First-principles data

formula, symmetry, functional, remark, highest zone-center phonon frequency [cm⁻¹]
AgCdAsS4, I-4, BEEF-vdW, without LO-TO splitting, 364
RbBaHgAs, F-43m, PBEsol, without LO-TO splitting, 104